Calculated properties

| compound | space group | system | functional | result |
|---|---|---|---|---|
| orthorhombic Zn₃O₂Se | Cmc2₁ | - | hybrid DFT (HSE06) | net moment 0.00 μB per atom |
| orthorhombic Ca₂HfS₄ (calcium hafnium sulfide) | Cmmm | carriers: electrons | a calculation of masses (PBEsol's bands fitted to HSE06's, without spin-orbit coupling) | least vertical distance from the electrons' band to the next, near its edge, in HSE06 0.47 eV |
| rhombohedral lead magnesium tungstate | R3 | - | a calculation of effective masses (r2SCAN on HSE06's structure, without spin-orbit coupling) | hole mass in the lightest direction 0.76 mₑ; hole mass in the heaviest direction 0.91 mₑ; holes' distance to the next band at their edge 0.60 eV; electrons' least distance to the next band, among the states near their edge 0.00 eV; holes' least distance to the next band, among the states near their edge 0.52 eV |
| Li3IrH4 | Cmcm | - | DFT (r2SCAN) | energy of formation -0.48 eV per atom |